DFT results

r²SCAN+rVV10 run on A15 W (100)/tetragonal MgF2 (110) junction (remark: this method failed a lab check: work of separation) finished: W_sep = 0.715 J/m²
r²SCAN+rVV10 run on P-4m2 AlInP2(100) [zincblende (110)] on C2/c Li3TaO4(001) finished: W_sep = 0.978 J/m², shortest distance across the interface = 1.82 Å, interface dipole potential = 1.69 eV